Crystal; Space group; Case; Functional; CBM depth below vacuum [eV]
Ga2AlPAs2 (100); I-4m2; slab thickness = 7.9 Å; HSE06@PBE; 3.8
InGaAl2P4 (11-20); P3m1; slab thickness = 7.8 Å; SCAN; 3.8
ordered Sc0.5Al0.5N (010); Pna21; slab thickness = 10.3 Å; r2SCAN+rVV10; 1.8
LaBiOSe2; P4/nmm; (101) surface, 7.9 Å film; PBE+D3(BJ); 4.2